Simulation summary

According to ωB97M-V//r2SCAN+rVV10, the reaction [C4H11O3Si]* + Ru(tmm)(CO)3 → [C4H11O3Si]Ru(tmm)(CO)2* + CO (Ru(tmm)(CO)3 = tricarbonyl(trimethylenemethane)ruthenium) at a full inhibitor layer of butyltrihydroxysilane (bound by Si(nBu)(OH)3 → SiC4H11O3* + H*; 2.8 per nm²), less one molecule per cell, on methylated amorphous SiO2 (a model of SiOCH), with 2.8 Si-CH3 and 1.4 OH per nm² (1.45 nm² cell) (remark: not checked against measurements; an unconfirmed saddle; one patch of a glass that a learned potential made; the slab may have a lower form) has an ETS − E(separated reactants) of 1.09 eV and an Ea from the adsorbed state of 1.95 eV.